Computed values

With r2SCAN+rVV10, we obtain for CsSr2Cl5 (Immm, No. 71) a rms displacement along one axis at 298 K (Cs) of 0.166 Å, a rms displacement along one axis at 298 K (Sr) of 0.117 Å and a rms displacement along one axis at 298 K (Cl) of 0.141 Å.